First-principles data

When neutral antisite Al on the Ag sublattice in tetragonal TiCoAgAl (P4mm) (32-atom supercell) is calculated with mBEEF, the density of states within about 0.4 eV of the Fermi energy is 0.604 states/eV per atom, the spin polarisation in the vicinity of the Fermi level is 26.77 %, the net μ_spin per cell is 9.076 μB and the maximum spin magnetic moment on a single atom is 1.036 μB.

We ran r2SCAN+SOC on Ni substituting for Sn in CoSn2 (I4/mcm) (25% Ni) and found that its density of states within about 0.4 eV of the Fermi energy is 0.706 states/eV per atom.

When a 2D sheet of monoclinic SbS₂ (C2/m) (layer count 1) is calculated with evGW0@PBEsol, the theoretical bandgap energy is 2.74 eV.

When Sb substituting for S (site 1 of 2) in a sheet of ZrS2Br2 (25% Sb) is calculated with r2SCAN+rVV10 (remark: doubtful), the theoretical largest eigenvalue gap in the neighborhood of the Fermi level is 0.896 eV.